With r²SCAN, we obtain for SrCa3Ge2S8 (C2, no. 5) an electron effective mass of 0.62 mₑ.

With rVV10, we obtain for AlOCl (Pca21) an electron effective mass of 0.46 mₑ.

With r²SCAN, we obtain for Fr2Tl3I5 (C2/m, no. 12) an electron effective mass of 0.92 mₑ.

With r2SCAN+D3(BJ), we obtain for a sheet of Sn3S4Se2 (R3) (3 layers) an electron effective mass of 0.37 mₑ.

With GGA-PBEsol, we obtain for Rb2Al2Se3S (P1) an electron effective mass of 0.27 mₑ.

Calculations on In2Al3P4Sb (Cm, no. 8) with HISS yield an electron effective mass of 0.32 mₑ.

Calculations on a 2D form of Ca2PbI6 (P-31m, no. 162) (3-layer stack) with HSE06+D3 yield an electron effective mass of 0.69 mₑ.

With GGA-PBEsol, we obtain for CdMg3Zn2Te6 (Cm, no. 8) an electron effective mass of 0.13 mₑ.

With LDA, we obtain for Ti2GeO6 (C2/c) an electron effective mass of 1.65 mₑ.

With rVV10, we obtain for a 2D form of MgV2O2F8 (C2/m, no. 12) (2-layer stack) (remark: doubtful) an electron effective mass of 7.49 mₑ.

With HISS, we obtain for digallium triselenide (C2/m, no. 12) (remark: doubtful) an electron effective mass of 0.18 mₑ.

Calculations on Cu4Mg2SiGeSe4S4 (Amm2, no. 38) with LDA yield an electron effective mass of 0.16 mₑ.